{"compound": "rhombohedral LaGaO3", "space_group": "R-3c", "system": "Ni on Ga's site", "method": "r2SCAN with HSE06 band edges", "remark": "further charges may be stable", "ε(+3/+1) − Ev [eV]": 0.16}
{"compound": "hexagonal Cs2Ni3S4", "space_group": "No. 194", "system": "point defect S(i)", "method": "HSE06", "remark": "further charges may be stable", "ε(0/-1) − Ev [eV]": 1.92, "Ec − ε(0/-1) [eV]": 0.46}
{"compound": "tetragonal In2AlSb3", "space_group": "No. 119", "system": "point defect V(Sb), 2c (0, 0.5, 0.25)", "method": "DD-RSH-CAM", "remark": "further charges may be stable", "ε(+1/-1) − Ev [eV]": 0.32, "Ec − ε(+1/-1) [eV]": 0.70, "ε(-1/-3) − Ev [eV]": 0.98, "Ec − ε(-1/-3) [eV]": 0.05}
{"compound": "rhombohedral barium bismuthate", "system": "point defect Cl(O)", "method": "r2SCAN with HSE06 band edges", "remark": "further charges may be stable", "ε(+1/-1) − Ev [eV]": 0.71, "Ec − ε(+1/-1) [eV]": 0.05}
{"compound": "trigonal TlPt2Se3", "space_group": "No. 164", "system": "point defect I(Se)", "method": "DD-RSH-CAM", "ε(+1/0) − Ev [eV]": 0.61, "Ec − ε(+1/0) [eV]": 0.31}
{"compound": "monoclinic La2AgP2O", "space_group": "No. 12", "system": "point defect H(i)", "method": "HSE06", "ε(+1/-1) − Ev [eV]": 0.24, "Ec − ε(+1/-1) [eV]": 0.34}
{"compound": "monoclinic Cu2CdSnSe3S", "space_group": "No. 8", "system": "point defect Ni(Sn)", "method": "HSE06", "ε(-1/-2) − Ev [eV]": 0.57, "Ec − ε(-1/-2) [eV]": 0.17}
{"compound": "orthorhombic Ba5Sb4", "space_group": "No. 64", "system": "point defect Sn(Sb), 8f (0, 0.11, 0.61)", "method": "DD-RSH-CAM", "remark": "further charges may be stable", "ε(0/-1) − Ev [eV]": 0.13, "Ec − ε(0/-1) [eV]": 0.66}
{"compound": "monoclinic ZnSnSbAs", "space_group": "No. 9", "system": "point defect O(Sb)", "method": "HSE06", "ε(+1/-1) − Ev [eV]": 0.25, "Ec − ε(+1/-1) [eV]": 0.26}
{"compound": "monoclinic Rb2Na3ReO6", "space_group": "No. 12", "system": "point defect Rb(i)", "method": "r2SCAN with HSE06 band edges", "remark": "further charges may be stable", "ε(+1/0) − Ev [eV]": 2.54, "Ec − ε(+1/0) [eV]": 1.00}
{"compound": "luzonite-type In0.75Ga0.25As", "space_group": "No. 215", "system": "point defect As(In)", "method": "HSE06", "remark": "further charges may be stable", "ε(+2/+1) − Ev [eV]": 0.44, "Ec − ε(+2/+1) [eV]": 0.14}
{"compound": "Cu2CdGeTeSe3", "space_group": "Cm", "system": "interstitial H", "method": "HSE06", "ε(+1/-1) − Ev [eV]": 0.63, "Ec − ε(+1/-1) [eV]": 0.17}
{"compound": "monoclinic LaTa3O9", "space_group": "No. 12", "system": "point defect V(Ta), atomic position 4i: 0.42, 0, 0.26", "method": "HSE06", "remark": "further charges may be stable", "ε(+3/+2) − Ev [eV]": 1.11}
{"compound": "rhombohedral ordered In0.5Al0.5Sb", "space_group": "No. 160", "system": "point defect Sb(In)", "method": "DD-RSH-CAM", "ε(+1/0) − Ev [eV]": 0.74, "Ec − ε(+1/0) [eV]": 0.49}
{"compound": "hexagonal germanium oxide", "system": "(Al(Ge) + P(Ge)) complex", "method": "HSE06", "remark": "the host may rearrange around Al_Ge–P_Ge(-2); Al_Ge–P_Ge(-2) may not be converged; at or just beyond a band edge in HSE06", "ε(0/-2) − Ev [eV]": 5.79, "Ec − ε(0/-2) [eV]": -0.24}
{"compound": "tetragonal In2GeSe", "space_group": "No. 122", "system": "point defect Se(In)", "method": "HSE06", "ε(+1/0) − Ev [eV]": 0.02, "Ec − ε(+1/0) [eV]": 0.47, "ε(0/-1) − Ev [eV]": 0.47, "Ec − ε(0/-1) [eV]": 0.02}
{"compound": "tetragonal ordered In0.75Al0.25Sb", "space_group": "No. 121", "system": "point defect O(Sb)", "method": "HSE06", "ε(+1/-1) − Ev [eV]": 0.50, "Ec − ε(+1/-1) [eV]": 0.33}
{"compound": "ZB gallium(III) arsenide", "system": "point defect H(i)", "method": "HSE06", "ε(+1/-1) − Ev [eV]": 0.90, "Ec − ε(+1/-1) [eV]": 0.45}
{"compound": "KAgHfTe2Se", "space_group": "P21/m", "system": "Ag vacancy", "method": "DD-RSH-CAM", "ε(+1/0) − Ev [eV]": 0.01, "Ec − ε(+1/0) [eV]": 0.78, "ε(0/-1) − Ev [eV]": 0.04, "Ec − ε(0/-1) [eV]": 0.75}
{"compound": "orthorhombic ZnSnAsP", "space_group": "No. 24", "system": "point defect Gd(Zn)", "method": "r2SCAN with HSE06 band edges", "remark": "4f levels left out", "ε(+1/0) − Ev [eV]": 1.13, "Ec − ε(+1/0) [eV]": 0.01}
{"compound": "tetragonal CuGa2AsTe2", "space_group": "No. 119", "system": "point defect F(Te)", "method": "HSE06", "ε(+1/-1) − Ev [eV]": 0.60, "Ec − ε(+1/-1) [eV]": 0.34}
{"compound": "orthorhombic Sc2TeS2", "space_group": "No. 71", "system": "point defect Sc(i)", "method": "HSE06", "remark": "further charges may be stable", "ε(+3/+2) − Ev [eV]": 0.86, "Ec − ε(+3/+2) [eV]": 0.66}
{"compound": "luzonite-type In0.25Ga0.75As", "system": "point defect V(In)", "method": "r2SCAN+rVV10 with HSE06 band edges", "remark": "further charges may be stable", "ε(+3/+1) − Ev [eV]": 0.22, "Ec − ε(+3/+1) [eV]": 0.78}
{"compound": "pseudowollastonite-type barium germanate", "system": "point defect Sb(Ge), 8f (0.12, 0.46, 0.25)", "method": "r2SCAN with HSE06 band edges", "ε(+1/0) − Ev [eV]": 3.05, "Ec − ε(+1/0) [eV]": 2.36, "ε(0/-1) − Ev [eV]": 3.41, "Ec − ε(0/-1) [eV]": 2.01}
{"compound": "monoclinic SrSnV2O8", "space_group": "No. 15", "system": "point defect Si(V)", "method": "HSE06", "remark": "further charges may be stable", "ε(+1/0) − Ev [eV]": 0.61, "Ec − ε(+1/0) [eV]": 4.24}
{"compound": "Ge4Te3Se", "space_group": "R3m", "system": "Ni on Ge's site, site 9b at 0.16 0.84 0.33", "method": "HSE06", "ε(0/-1) − Ev [eV]": 0.43, "Ec − ε(0/-1) [eV]": 0.05, "ε(-1/-2) − Ev [eV]": 0.48, "Ec − ε(-1/-2) [eV]": 0.00}
{"compound": "triclinic TeSe", "space_group": "No. 1", "system": "point defect H(i)", "method": "HSE06", "ε(+1/-1) − Ev [eV]": 0.81, "Ec − ε(+1/-1) [eV]": 0.20}
{"compound": "tetragonal BaGaAlTe4", "space_group": "No. 125", "system": "point defect H(i)", "method": "HSE06", "ε(+1/-1) − Ev [eV]": 1.44, "Ec − ε(+1/-1) [eV]": 0.23}
{"compound": "trigonal indium tellurate", "space_group": "No. 150", "system": "point defect Cr(In), 3f site at (0.71, 0, 0.5)", "method": "DD-RSH-CAM", "remark": "further charges may be stable", "ε(+2/+1) − Ev [eV]": 0.58}
{"compound": "monoclinic zirconium oxide", "system": "(Ga(Zr) + Ga(Zr)) complex", "method": "PBE0", "ε(0/-2) − Ev [eV]": 1.98}
{"compound": "cubic ordered Cd0.125Zn0.875Se", "space_group": "No. 216", "system": "point defect In(Cd)", "method": "HSE06", "remark": "further charges may be stable", "ε(+1/0) − Ev [eV]": 2.19}
{"compound": "LiCuO", "space_group": "I4/mmm", "system": "interstitial Li", "method": "r2SCAN with HSE06 band edges", "remark": "further charges may be stable", "ε(+1/0) − Ev [eV]": 1.16, "Ec − ε(+1/0) [eV]": 1.13}